First-principles data

Formula; Space group; System; Method; Remark; Ionization potential [eV]
PaCl4(110) surface; I41/amd; d_slab = 11.7 Å; HISS; -; 8.06
Cd2ZnSe3; -; (110)-oriented film, ~8 Å slab cut parallel to {21-30} of the hexagonal parent structure, with S occupying the outermost Se sites; HSE12; -; 6.69
Hf3TiS2Se6; C2/m; freestanding sheet, 2 monolayers; HSE06+D3; -; 6.04
GeSiN2O(010) surface; Cc; d_slab = 5.6 Å; GGA-PBEsol; -; 6.41
GaAlS3(010) surface; Pnma; d_slab = 3.6 Å; r²SCAN; -; 6.84
SrLaCuTe3; P21/m; (010) surface, 4.4 Å film; r²SCAN; -; 5.10
MgPb4Se5(100) surface; C2/m; d_slab = 12.2 Å; optPBE-vdW; -; 4.57
BeZn2SeTe2(11-20) surface; P3m1; d_slab = 8.2 Å; GGA-PBEsol; -; 5.44
CdHgOSe(100) surface; Pca21; d_slab = 16.7 Å; LDA; -; 5.58
CsHg2GaSe4; I222; (001) surface, 4.6 Å film; LDA; -; 5.52
In4GaN5(100) surface; Imm2; d_slab = 5.2 Å; r²SCAN; -; 5.24
Al2O3(010) surface; P21/c; d_slab = 12.0 Å; rSCAN; -; 7.68
YNbO4(010) surface; P2/c; d_slab = 5.4 Å; HSE; -; 8.12
WMoS3Se; -; sheet; HSE; doubtful; 6.29
PbO2(001) surface; Pnma; d_slab = 5.6 Å; AM05; -; 7.01
CdI2-type CoBr2; -; freestanding sheet, 2 monolayers; vdW-DF-cx+U+SOC; -; 6.56
GaAl3P3As; P3m1; (11-20) surface, 9.7 Å film; GGA-PBEsol; -; 5.61
Tl4SSe(010) surface; C2/m; d_slab = 6.5 Å; r²SCAN; -; 4.24
Cs2CeCl6(0001) surface; P-3m1; d_slab = 18.0 Å; PBEsol+U; -; 6.93
ScCuOS(100) surface; P4/nmm; d_slab = 14.4 Å; HISS; doubtful: the cells may differ in a second way, such as a distortion that only some of them made, so their differences needn't come from the stated change; 4.99
Sn3ZnO4; Amm2; sheet, 1 layer; r²SCAN; doubtful; 5.15
In2AlAs2Sb(100) surface; I-4m2; d_slab = 10.8 Å; HSE; -; 5.03
ScAgSnS3(010) surface; Cmcm; d_slab = 13.7 Å; r²SCAN; -; 5.30
Pb2SnSSe2(100) surface; Imm2; d_slab = 4.2 Å; GGA-PBEsol; -; 4.68
Ag2GeS2Se; Cmc21; (100) surface, 5.9 Å film; HSE12s; -; 6.42
InB3N4(11-20) surface; P3m1; d_slab = 5.5 Å; r²SCAN+SOC; doubtful: the cells may differ in a second way, such as a distortion that only some of them made, so their differences needn't come from the stated change; 5.20
Tl2HfSe3(010) surface; P21/m; d_slab = 4.0 Å; LDA; -; 5.60
Cs2ThI6; -; (111)-oriented film, slab thickness of about 14 Å, surface indexed in the ordered cell; HSE12; -; 6.69
Ba4CaTe5; R-3m; (11-20) surface, 7.2 Å film; HISS; -; 4.27
Ge3As2P; C2/m; freestanding sheet, 2 monolayers; rVV10; -; 5.07
Ag2CdSiS4; I-42m; (100) surface, 11.0 Å film; r²SCAN; -; 6.33
Ba2MgF6(10-10) surface; P-3m1; d_slab = 9.9 Å; GGA-PBEsol; -; 5.92